(11-20)-oriented PtRh surface in R-3m, 6.8 Å film
functional: RPBE
calculated band gap: 0.0 eV

ThBi2 in P4/nmm, (100) surface, 11.3 Å film
functional: GGA-PBEsol
surface energy: 1.0 J/m2

GeMnSn in P4/nmm
functional: GGA-PBE
remark: not the ground state
lattice constant a: 4.309 Å
lattice constant c: 6.080 Å
density: 7.244 g/cm³
mean distance to the nearest neighbour: 2.665 Å
shortest distance between two atoms: 2.614 Å

AsFe4InTi2 in R-3m
functional: GGA-PBE
lattice constant a: 4.183 Å
lattice constant c: 20.47 Å

PtAl in P4/mmm, (110) surface, 13.7 Å film
functional: GGA-PBEsol
work function: 5.0 eV

AlGaSe3 in Cc
functional: GGA-PBEsol
mean electronic relative permittivity: 7.470
long-wavelength refractive index (mean over directions): 2.733

Ga3In2Sb5 in P1, neutral Sb vacancy (V_Sb) (site 2 of 5), 30-atom cell
functional: r2SCAN meta-GGA
mean outward shift of the defect site's first shell of neighbours: -0.342 Å
largest shift of a host atom: 0.608 Å

(110)-oriented tantalum(V) oxide surface in Cmmm, 11.1 Å film
functional: GGA-PBEsol
mean distance to the nearest neighbour: 1.905 Å
distance between the film's outermost nuclei: 9.561 Å
shortest distance between two atoms: 1.836 Å